Calculated properties

crystal & symmetry & system & theory & formation energy [eV per atom] \\
\hline
LiGeO2F & Pnma & - & r2SCAN+rVV10 & -2.37 \\
cubic Ag$_2$AuAl & #216 & - & r2SCAN & -0.13 \\
Ta3VP4 & P63/mmc & no spin & r2SCAN & -0.96 \\
monoclinic CuSb & #11 & - & r2SCAN & 0.07 \\
orthorhombic TlNbO$_3$ & #38 & - & r2SCAN & -2.27 \\
rhombohedral AuHg & #166 & - & r2SCAN & 0.10 \\
KSrPO4 & Pnma & - & r2SCAN & -2.91 \\
monoclinic Hf$_2$Ta$_4$C$_5$ & #15 & - & r2SCAN & -0.86 \\
tetragonal Ga$_{19}$BiAs$_{20}$ & #82 & - & r2SCANh & -0.42 \\
triclinic RaCa$_7$W$_7$MoO$_{32}$ & #1 & - & r2SCANh & -2.81 \\
rhombohedral Ca$_6$MgO$_7$ & #148 & - & r2SCAN & -3.13 \\
rhombohedral Hg$_9$Te & #160 & - & r2SCAN+rVV10 & 0.01 \\